DFT results

Formula; System; Method; Remark; Electron affinity [eV]
BiIn2SbTe6; sheet, +1% uniaxial strain along a shortest lattice vector; PBE; doubtful; 5.2